First-principles data

We ran DFT-r2SCAN on Eu1 I1 O6 Zn1 [#149] and found that its theoretical band gap is 0.23 eV.